formula	space group	case	method	remark	result
α-quartz silica	P3221, no. 154	Zr_Si–S_O complex, total spin moment of 1 μB in the -1 charge state and 0 μB in the -2 charge state	DFT-HSE06	it has rearranged away from the named sites; a lower electronic state was found; one vibration describes it poorly; such values missed their lab check	dimensionless Huang–Rhys coupling constant S for the defect relaxing in charge state -1 from its charge -2 geometry 110; ħω_eff, charge state q = -1, along the -1/-2 configuration coordinate 18 meV; dimensionless Huang–Rhys coupling constant S for the defect relaxing in charge state -2 from its charge -1 geometry 76; ħω_eff, charge state q = -2, along the -1/-2 configuration coordinate 27 meV; emission linewidth at 0 K for hole capture by the -2 charge state 0.60 eV
hydrogenated amorphous silicon carbon nitride (SiCN:H) with 21 at.% H (model composition Si46N32C26H28)	-	reaction Si-H + HBr → Si-Br + H2 of one molecule with one Si-H bond, cleavage of one 1.49 Å bond chosen for a low-lying transition state, between an attacked Si bonded to 1 H and 3 C and a leaving H bonded to 1 Si	PBE0-D3(BJ) on r2SCAN+rVV10 geometries	not checked against measurements; the glass is a bond-switching model; this glass's gap and easiest reactions may be those of defects	encounter complex energy relative to the infinitely separated molecule and glass -0.30 eV
reaction Sc(Me-amd)Cp2* → Sc(Me-amd)(Cp)* + (Cp)* on Al/Sc-terminated Al3Sc(111) precovered with 15.3 Al per nm²	-	2.03 nm² cell, Me-amd: N,N'-dimethylacetamidinate	harmonic transition-state theory on RPBE//rev-vdW-DF2	the surface itself rearranges; the layer rearranges into a higher form than its reference, and a lower one may exist; the path may rise further; only an estimate, as no saddle converged; may be too fast, as any rise to the separated fragments isn't counted; the reactant is unbound in this method, so this means little	base-10 logarithm of the forward reaction rate constant in s⁻¹ at 200 °C -4.2; base-10 logarithm of the forward reaction rate constant in s⁻¹ at 300 °C -1.5; base-10 logarithm of the forward reaction rate constant in s⁻¹ at 400 °C 0.5
dimerized Si(100) slab (2×1 reconstruction, one terminal H per dimer atom)	-	band of the rock of CH3 bonded to C (mixed with the bend of CH bonded to two C and Hf; the higher in wavenumber of 2 such; 2 modes per cell) at the reacting site after the step Si-H* + Hf(MeCp)2Me(OMe) → Si-Hf(MeCp)2(OMe)* + CH4, 1.2 nm² surface cell	r2SCAN+rVV10	not checked against measurements; the product may have lower forms	surface-normal component of the infrared intensity per cell 5.4 km/mol
hexagonal rhenium (Re)	P63/mmc, no. 194	freestanding (0001) thin film (t = 0.89 nm), at 300 K, for charge transport in the [11-20] direction in a slab of 4 atomic planes	PBEsol + non-self-consistent spin-orbit coupling on rescaled r2SCAN geometries	not checked against measurements	ballistic electrical conductance per unit transverse length 12.4 G₀/nm; area-specific ballistic conductance G_bal/A 1.08 ×10¹⁵ S/m²; ballistic conductance per area normalized to the bulk value 1.11; σ/σ_bulk (same constant τ) 1.31
amorphous 3:2:1 indium-gallium-zinc oxide	-	Zn atom (bonded to 5 O; 3.80 Å from the defect) at an O vacancy with one H 2.8 Å away (charge -1; as H on metal; the missing O was bonded to 4 In; the metals nearest to the vacant site are In at 1.7 Å, In at 2.0 Å, In at 2.2 Å, In at 2.4 Å and Ga at 3.4 Å)	DFT-r2SCAN	such values missed their lab check; a learned potential made the glass; it may ionize in a larger cell; metals trap two of the electrons, and in HSE06 such forms are almost never as stable as charge +1	⁶⁷Zn NQCC (C_Q) 16.0 MHz; electric field gradient asymmetry parameter 0.62
junction of two fcc Cu(111) electrodes with 12 B atoms per nm² between them	-	lower layer first, close-packed directions parallel, aligned electrodes	LAK + Landauer transport	the same calculation in r2SCAN missed its lab check on sharp joins of pure metals; an idealized interface; a lower structure may exist	specific resistance 0.488 fΩ m²; average reflection probability R 35.3 %; G/A (Landauer) 0.7229 ×10¹⁵ S/m²
the reaction SiH3Cl* → SiH2Cl* + H* on Ru/Si-terminated CsCl-type RuSi(110) precovered with 3.1 PF3 per nm²	-	0.97 nm² cell	harmonic transition-state theory on RPBE//rev-vdW-DF2	-	common logarithm of the rate constant of the back reaction in s⁻¹ per site, at 300 °C and unit coverages 9.8; log10 γ (reaction probability per gas-phase collision with the surface, no blocking by the layer, 300 °C) -3.2